MnAs2 [No. 24] | r2SCAN | net magnetization 0.00 μ_B/atom
Th4Ir5Pd3 [Pmmm] | r2SCAN | average volume per atom 20.2 Å³/atom
Cs3SbS4 [Cmc21] | HSE06 | calculated minimum vertical gap between the valence and conduction bands 3.50 eV
Cu3Ni3Co8 [No. 123] | r2SCAN (remark: the magnetic order is undecided) | net magnetization 1.22 μ_B/atom
Sc2GdCeO6 [No. 26] | r2SCAN+U | calculated minimum vertical gap between the valence and conduction bands 1.72 eV
Fe2Mn2O5F3 [No. 38], double counting: following, kelvin: 600 | PBEsol+DMFT at 600 K | magnetic-ion share of the DOS at whichever edge of that gap has the smaller share 30 %
Be3Sc2O3(BO3)2 [P3] | r2SCAN | bulk modulus B0 162 GPa
Ba2ZnGe3 [P6/mmm] | r2SCAN+rVV10 | average volume per atom 26.9 Å³/atom
FeCrVO7 [P63] | r2SCAN+U | calculated minimum vertical gap between the valence and conduction bands 2.24 eV
ZrSeS2 [No. 11], gap: HSE06, wavelength: 589, thickness: 500 | r2SCAN+rVV10 with independent particles and HSE06's gap, at 589 nm | n(589 nm) 3.08 | birefringence at 589 nm 0.291
RbCuF3 [I4/mcm] | r2SCAN | density 4.81 g/cm³ | cohesive energy 3.84 eV/atom
CdCl2-type CdBr2 | r2SCAN+rVV10 | density 5.24 g/cm³ | energy above the lowest-energy combination of other phases -110 meV atom⁻¹ | cohesive energy 2.48 eV/atom; vs lab value: density 5192 kg/m³ (298 K), cohesive energy 2.25 eV per atom (heats of formation)